First-principles data

HSE06 + one-dimensional multiphonon theory run on monoclinic HfO2 (P21/c), nearest-neighbor C_O–V_O pair, O sites: CN = 4 to Hf, d_avg = 2.20 Å, and CN = 3 to Hf, d_avg = 2.08 Å, M = 0 μB (q = +2), 1 μB (q = +1), metastable at q = +2 (remark: one charge is never the lowest (negative U); a lower electronic state was found; the carrier changes its orbital on the way; one vibration describes it poorly; the host also self-traps holes; such values missed their lab check badly, and real capture can be far faster) finished: direct multiphonon hole capture cross-section at 300 K, charge state +1 = 6.3e-20 cm², direct multiphonon hole capture cross-section at 150 K, charge state +1 = 5e-21 cm², direct multiphonon hole capture cross-section at 450 K, charge state +1 = 2.4e-19 cm², C_p (300 K, direct multiphonon capture, defect charge q = +1 before capture) = 4.2e-13 cm³/s, E_a(σ_p) near 300 K, q = +1 before capture = 0.09 eV
B3LYP-D4/C-PCM run on aqueous cleavage of the Si-O bond of Si(OH)3-OB(OH)3⁻ (a cluster model of borosilicate glass) by HO2⁻ (keeping its O-O bond), with 3 extra explicit water molecules and 1 M etchant, via an associative route (remark: this method missed its lab check; continuum solvation is poor at so high a charge) finished: Gibbs free energy rise ΔG (25 °C, between the two barrier-defining points of ωB97M-V) = 69.6 kJ mol⁻¹
CCSD(T) with measured sublimation enthalpies and rev-vdW-DF2's formation energy of the solid run on reaction 2 MoOCl4(g) + 4 SiH3Cl(g) → MoSi2(s) + MoO2Cl2(g) + 2 SiCl2(g) + 3 Cl2(g) + 6 H2(g) finished: reaction enthalpy at 298 K = 5.76 eV
DD-PBE0 on HSE06 geometries run on corundum (Al2O3), Be_Al defect, charge +2, spin 3/2, about C3 symmetry, nucleus: Al with 6 O at 1.85 to 1.97 Å, 1.92 Å from the atom with the most spin, mean of 3 alike (remark: the isotropic part lacks core polarization) finished: isotropic component of the aluminum-27 hyperfine interaction = -5.71 MHz, ²⁷Al dipolar hyperfine coupling b (A_∥ = a_iso + 2b) = 0.44 MHz
r2SCAN run on wurtzite AlN (P63mc), Au_Al defect, charge -2, atom: N with 3 Al at 1.82 Å and 1 Au at 2.21 Å, 2.2 Å from the defect finished: ground-state Bader charge of N = -2.16 e, change in N Bader charge relative to the perfect crystal = 0.24 e
transition-state theory on HSE06-D3(BJ)//r2SCAN+rVV10 run on otherwise uncovered Si0.5Ge0.5(001)-2×1, commensurate with the silicon lattice at −2.0% strain, reaction PHC(CH3)3* → PC(CH3)3* + H* (decomposition of an adsorbed fragment; the group's H moves to a surface Ge atom that is three or more bonds from its site, and its P atom bonds to a surface Si atom that is two bonds from its site) at the two atoms of one dimer (Si-PHC(CH3)3 and Si-H), surface cell area 2.36 nm² (remark: r2SCAN+rVV10 missed its lab check on barriers; may be too high, as neighbouring dimers tilt alike at a saddle; one random arrangement of the alloy) finished: log10(k/s⁻¹) at 400 °C = 4.3, log10(k/s⁻¹) at 600 °C = 6.2, log10(k/s⁻¹) at 800 °C = 7.5, log10(k/s⁻¹) at 1000 °C = 8.3
RPBE at r2SCAN's lattice run on alpha-GaN, nearest-neighbor Be_Ga–Si_Ga pair, charge 0, Cs symmetry, local vibrational mode: the highest of 9, mainly a stretch of N-Si finished: vibrational frequency in the harmonic approximation = 797 cm^-1
RPBE//r2SCAN+rVV10 run on initially clean diamond(100)-(2×1) with symmetric dimers after adsorption of 15.8 Cl atoms per nm², removal of one surface atom as CCl4(g), surface unit cell of 1.01 nm² (remark: not checked against measurements; a rebuilt layer, which a real surface needn't reach; an upper bound; r2SCAN+rVV10's magnetism here may be an artefact) finished: removal energy at the easiest site found, with any ligands taken from the surface = 2.35 eV
HSE06 on r2SCAN geometries run on amorphous InGaZnO4 quenched at 3 K/ps, O atom (of those within 4 Å) whose 1s level changes most at an O vacancy holding two H (charge 0) (remark: such values missed their lab check; a learned potential made the glass; some sites include a lasting rearrangement of the glass) finished: ¹⁷O C_Q magnitude (mean of 8 sites) = 4.67 MHz, minimum absolute nuclear quadrupole coupling constant C_Q of oxygen-17 among 8 sites = 2.33 MHz, largest absolute ¹⁷O quadrupole coupling constant C_Q among 8 sites = 6.44 MHz, variability (1 SD) in the magnitude of the ¹⁷O QCC (C_Q) across 8 sites = 1.61 MHz
transition-state theory with Eckart tunneling on PW6B95-D3(BJ)//ωB97X-D3(BJ) run on formation of CoH(CH3)Cl2 from CoCl2 and CH4 by gas-phase oxidative addition (remark: the same calculation in ωB97M-V missed its lab check on rates; needs a change of spin, so may be far slower; may be far slower at low pressure) finished: log_10(k/cm³ molecule⁻¹ s⁻¹) for the S = 1/2 pathway at 100 °C and p → ∞ = -44.4, log_10(k/cm³ molecule⁻¹ s⁻¹) for the S = 1/2 pathway at 200 °C and p → ∞ = -37.5, log_10(k/cm³ molecule⁻¹ s⁻¹) for the S = 1/2 pathway at 300 °C and p → ∞ = -33.0, log_10(k/cm³ molecule⁻¹ s⁻¹) for the S = 1/2 pathway at 400 °C and p → ∞ = -29.7
RPBE//rev-vdW-DF2 run on the reaction HCOOH* → HCOO* + H* on Mo(110) precovered with 2.9 (CH3)3CN per nm², 1.75 nm² cell (remark: the reactant is unbound in this method, so this means little) finished: forward barrier E_a,fwd, referenced to the adsorbed reactant = 0.41 eV
G₀W₀@r2SCAN + r2SCAN+rVV10 relaxation energies run on Al2SbAs (P-4m2), interstitial Si, an ordered alloy (remark: a lower state may be missing; spin-orbit coupling matters here, and is left out; not converged with the cell's size; not checked against measurements) finished: (2+/0) transition level above the valence band = 1.00 eV
r2SCAN+rVV10 run on α-cristobalite SiO2(101) with 4.9 single silanols per nm², reaction Ge-O-H* + SiMe3(NMe2) → Ge-O-SiMe3* + HNMe2 (next cycle's ligand exchange; following O-H* + GeCl4 → O-GeCl3* + HCl and then O-GeCl3* + H2O → O-GeCl2(OH)* + HCl and then O-GeCl2(OH)* + H2O → O-GeCl(OH)2* + HCl and then O-GeCl(OH)2* + H2O → O-Ge(OH)3* + HCl; the grafted Ge is bonded to one O of the surface), 1.63 nm² cell finished: new Si-O bond length in the product = 1.68 Å
LDA run on Pca2₁ ZrO2 with Mg on 6.25% and Nb on 12.5% of the cation sites, zero pressure, one Zr26Nb4Mg2O64 SQS (remark: not checked against measurements) finished: mean high-frequency relative permittivity = 5.62
DD-r2SCAN run on monoclinic ZrO2, C_O defect, O site in a shell of 3 Zr, mean radius 2.09 Å, charge states +1 and 0 with net moments of 1 μB and 0 μB respectively, the 0 state being metastable (remark: one charge is never the lowest (negative U)) finished: offset ΔQ of the potential energy curve minima for charge states +1 and 0 = 1.89 amu^½ Å, maximum ionic displacement between the +1 and 0 charge states = 0.11 Å
LAK on r2SCAN geometries run on amorphous phase of In-Ga-Zn-O with 5:1:6 cation stoichiometry, O atom (bonded to 1 In and 3 Zn; 3.86 Å from the defect) at an O vacancy with one H 2.7 Å away (charge -1; as H on metal; the missing O was bonded to 1 In and 3 Zn; the metals nearest to the vacant site are Zn at 1.6 Å, Zn at 1.8 Å, In at 2.0 Å, Zn at 2.2 Å and Zn at 3.1 Å) (remark: such values missed their lab check; a learned potential made the glass; it may ionize in a larger cell; metals trap two of the electrons, and in HSE06 such forms are almost never as stable as charge +1) finished: ¹⁷O quadrupole coupling C_Q (eQV_zz/h) = 1.50 MHz